HSE06 gives the (As_Ga–O_As) defect complex in gallium(III) arsenide (GaAs) (charge 0, spin 1/2, about C3v symmetry, nucleus: O with 3 Ga at 1.98 Å, part of the defect, 3.11 Å from the atom with the most spin) (remark: this charge is never the stable one; the cell is far too small for this state) a ¹⁷O A_iso of -177 MHz, an anisotropic ¹⁷O hyperfine coupling constant b (A∥ = a + 2b) of -1.86 MHz, a ¹⁷O nuclear quadrupole coupling e²Qq/h of 8.13 MHz, an EFG asymmetry (Vxx − Vyy)/Vzz of 0.00, a ∫(ρ↑ − ρ↓) dV over the atom's Voronoi cell of 0.040 electrons and a s-orbital spin population in the atom's PAW sphere of 0.018 electrons.